Within r2SCAN+rVV10, a 8-cation-layer (11-20) free-standing slab of La$_{2}$O$_{3}$ in the hexagonal P-3m1 phase (Miller indices referred to a 3.9 × 3.9 × 6.1 Å cell, 2 HF adsorbed per 41 Å² surface cell on each side) (remark: not checked against measurements; sensitive to the arrangement of H; the k-mesh can miss a band edge) is found to have a two-surface average ionization energy (IE) of 5.21 eV, an electron affinity averaged over both surfaces of 0.97 eV and a computed electronic band gap (counting any surface states) of 4.23 eV.

free-standing TiO$_{2}$(100) (α-PbO$_{2}$-type parent phase, Pbcn, No. 60, thickness of 6 cation layers) (Miller indices referred to a 4.5 × 5.5 × 4.9 Å cell, 1 H$_{2}$O adsorbed per 27 Å² surface cell on each side) was studied in one-shot HSE06 on r2SCAN+rVV10 orbitals and geometries (remark: not checked against measurements; sensitive to the arrangement of H; the k-mesh can miss a band edge), where its two-surface average ionization energy (IE) equals 8.09 eV.

an unsupported (100) nanosheet comprising 8 cationic layers of t-Hf$_{0.5}$Zr$_{0.5}$O$_{2}$ (P42/nmc) (1 HCl adsorbed on each side of the slab per 37 Å² cell, Hf and Zr on alternating planes, indexed to a 3.6 × 3.6 × 5.2 Å bulk cell) was studied in one-shot HSE06 on r2SCAN+rVV10 orbitals and geometries (remark: this method missed its lab check; sensitive to the arrangement of H; the k-mesh can miss a band edge), where its ionization energy (IE) from the bulk VBM to the mean vacuum level of the two faces equals 8.86 eV.

Within r2SCAN+rVV10, a free-standing (010) film of 6 cation layers cut from polar orthorhombic (Pca21) HfO2 (polar axis c, 2×1 cell, bare, doped with 2 N for O and 1 O vacancy per 53 Å² cell, dopants in the middle layers) (remark: not checked against measurements; the doped film is only metastable; the k-mesh can miss a band edge) is found to have a vacuum level minus VBM at the face whose vacuum level was higher before doping of 8.13 eV, an IP (face with the lower vacuum level prior to doping) of 8.12 eV, a χ at the face whose vacuum level was higher before doping of 4.19 eV, an electron affinity at the face with the lower vacuum level before doping of 4.18 eV and a computed electronic band gap (counting any surface states) of 3.94 eV.